Computed values

According to DFT (LDA), tetragonal copper germanide(100) in I4/mmm, #139 (3.7 Å film) has a density of states N(E) averaged over approximately E_F ± 0.2 eV of 0.356 states/eV per atom.
At the mBEEF level, monoclinic bismuth selenide in P21/m, #11 (remark: doubtful: it includes the strain energy of another functional's geometry) shows an E_form of -0.31 eV per atom. In the lab, Bi2Se3 (R-3m) shows a formation enthalpy of -140.2 kJ/mol (298 K).
At the r²SCAN+D3(BJ) level, the neutral germanium vacancy in monoclinic MgGeP2O8 in C2/m, #12 (48-atom cell, from the pure elements) shows a ΔE_f of 11.63 eV.
According to vdW-DF3-opt1, a (10-10) slab of hexagonal Sc2ZrO (scandium zirconium oxide) in P63/mmc, #194 (10.9 Å film) has a density of states N(E) averaged over approximately E_F ± 0.2 eV of 1.028 states/eV per atom.
According to DFT-PBEsol, Si substituting for B in CaInB2O6 in R-3 (1 in 8) has a density of states N(E) averaged over approximately E_F ± 0.4 eV of 0.455 states/eV per atom.
According to DFT-r2SCAN, the neutral tellurium vacancy (3-fold site) in monoclinic BiTeO4 in Cc, #9 (24-atom cell) has an average displacement of first-nearest-neighbor atoms away from the defect site of -0.080 angstrom and a largest displacement magnitude among host-lattice atoms of 0.841 angstrom.
At the vdW-DF-cx+SOC level, a (100) slab of tetragonal UFe2Si2 (uranium iron silicide) in I4/mmm, #139 (3.9 Å film) shows a net magnetization of 0.00 Bohr magnetons per atom.
At the DFT-HSE06 level, N substituting for C in MgScZr2C in P4/mmm (1 in 6) shows a density of states N(E) averaged over approximately E_F ± 0.4 eV of 0.399 states/eV per atom.
At the DFT-r2SCAN level, a neutral tungsten-on-aluminum antisite defect (site 2 of 5) in trigonal ordered W0.5Mo0.5Al5 in P312, #149 (36-atom cell) shows an average displacement of first-nearest-neighbor atoms away from the defect site of 0.008 angstrom and a largest displacement magnitude among host-lattice atoms of 0.043 angstrom.
According to DFT-HSE06, orthorhombic LiLaGe2 (lithium lanthanum germanide) in Pnma, #62 has a density of states N(E) averaged over approximately E_F ± 0.4 eV of 0.201 states/eV per atom.
According to DFT-PBEsol, the neutral gallium vacancy (4-fold site) in tetragonal intermetallic Sr2MgAg4Ga3 in P-4m2, #115 (30-atom cell) has a density of states N(E) averaged over approximately E_F ± 0.4 eV of 0.497 states/eV per atom.
At the DFT-HSE06 level, a (11-20) slab of trigonal RbLiHgF6 (rubidium lithium mercury fluoride) in P312, #149 (10.8 Å film) shows a calculated smallest valence-to-conduction band gap at the same k-point of 0.875 eV.
According to DD-r²SCANH, the neutral thallium vacancy (6-fold site) in triclinic CaTl2HgF6 (calcium thallium mercury fluoride) in P1, #1 (30-atom cell) has a calculated occupied-unoccupied gap of 3.045 eV, a total spin moment per cell of 1 μB and a max. atomic spin moment m_s of 0.414 μB.
At the sX-LDA level, monoclinic Sr2SiF8(001) in C2/m, #12 (8.7 Å film) shows a calculated smallest valence-to-conduction band gap at the same k-point of 7.691 eV.
According to DFT-r2SCAN, a (11-20) slab of trigonal PdAuSnSb (palladium gold tin antimonide) in P3m1, #156 (4.2 Å film) has a density of states N(E) averaged over approximately E_F ± 0.2 eV of 0.481 states/eV per atom.
At the HSE12s level, zinc on the nickel site in cubic intermetallic Rh3Ni in Pm-3m, #221 (1 in 8) shows a density of states N(E) averaged over approximately E_F ± 0.4 eV of 0.614 states/eV per atom, a spin polarization near the Fermi level of -23.49 % and a max. atomic spin moment m_s of 1.516 μB.